{"formula": "gaseous Ru(CO)4(N2)", "case": "name: tetracarbonyl(dinitrogen)ruthenium", "xc": "ωB97M-V//ωB97X-D3(BJ)", "Ru 4d component of the MO emptied upon vertical ionization [%]": 52, "C 2p component of the MO emptied upon vertical ionization [%]": 19, "O 2p component of the MO emptied upon vertical ionization [%]": 14, "C 2s component of the MO emptied upon vertical ionization [%]": 10, "proportion of the orbital losing an electron on vertical ionization that is not described by the free atoms' occupied shells [%]": 4, "rms radius of the orbital vacated by ionization without geometry relaxation [Å]": 1.8}
{"formula": "gaseous RuBr4", "case": "name: ruthenium tetrabromide", "xc": "ωB97M-V//ωB97X-D3(BJ)", "Ru 4d component of the MO emptied upon vertical ionization [%]": 54, "Br 4p component of the MO emptied upon vertical ionization [%]": 46, "rms radius of the orbital vacated by ionization without geometry relaxation [Å]": 1.9}
{"formula": "gaseous RuH(PF3)2", "case": "name: hydridobis(trifluorophosphine)ruthenium", "xc": "ωB97M-V//ωB97X-D3(BJ)", "Ru 4d component of the MO emptied upon vertical ionization [%]": 51, "P 3s component of the MO emptied upon vertical ionization [%]": 18, "P 3p component of the MO emptied upon vertical ionization [%]": 16, "F 2p component of the MO emptied upon vertical ionization [%]": 7, "proportion of the orbital losing an electron on vertical ionization that is not described by the free atoms' occupied shells [%]": 8, "rms radius of the orbital vacated by ionization without geometry relaxation [Å]": 1.8}
{"formula": "gaseous RuCp(allyl)(CO)", "case": "name: (allyl)(carbonyl)(cyclopentadienyl)ruthenium", "xc": "ωB97M-V//ωB97X-D3(BJ)", "Ru 4d component of the MO emptied upon vertical ionization [%]": 83, "C 2p component of the MO emptied upon vertical ionization [%]": 11, "rms radius of the orbital vacated by ionization without geometry relaxation [Å]": 1.3}
{"formula": "gaseous Ru(chd)(CO)", "case": "name: carbonyl(1,3-cyclohexadiene)ruthenium", "xc": "ωB97M-V//ωB97X-D3(BJ)", "Ru 4d component of the MO emptied upon vertical ionization [%]": 91, "C 2p component of the MO emptied upon vertical ionization [%]": 4, "rms radius of the orbital vacated by ionization without geometry relaxation [Å]": 1.2}
{"formula": "gaseous Ru(EtCp)Me", "case": "name: (ethylcyclopentadienyl)(methyl)ruthenium", "xc": "ωB97M-V//ωB97X-D3(BJ)", "Ru 4d component of the MO emptied upon vertical ionization [%]": 79, "C 2p component of the MO emptied upon vertical ionization [%]": 19, "rms radius of the orbital vacated by ionization without geometry relaxation [Å]": 1.4}
{"formula": "gaseous RuClBr", "case": "name: bromochlororuthenium", "xc": "ωB97M-V//ωB97X-D3(BJ)", "Ru 4d component of the MO emptied upon vertical ionization [%]": 100, "rms radius of the orbital vacated by ionization without geometry relaxation [Å]": 1.0}
{"formula": "gaseous Ru(CO)(NH3)", "case": "name: ammine(carbonyl)ruthenium", "xc": "ωB97M-V//ωB97X-D3(BJ)", "Ru 4d component of the MO emptied upon vertical ionization [%]": 100, "rms radius of the orbital vacated by ionization without geometry relaxation [Å]": 1.1}